HSE06 run on MgO, N interstitial, net charge -1 e finished: d(N–Mg) for the 4th nearest Mg atom = 2.20 Å, N–Mg stretching force constant for the 4th nearest Mg atom = 0.9 eV/Å²